DFT results

| crystal | space group | system | method | Bader charge on Mn [e] | Mn magnetic moment [Bohr magnetons] | defect relaxation volume [Å³] | shortest Mn-O interatomic distance [Å] | shortest Mn-Ir interatomic distance [Å] |
|---|---|---|---|---|---|---|---|---|
| iridium(IV) oxide | P4_2/mnm | Mn incorporated on the O sublattice | r2SCAN | 1.23 | 3.54 | 7.9 | 1.98 | 2.33 |